Simulation summary

## KBe2AlF8 [R-3m]
r2SCAN meta-GGA results
nearest neighbours (Be–F): 1.48 Å
nearest neighbours (Al–F): 1.79 Å
nearest neighbours (K–F): 2.97 Å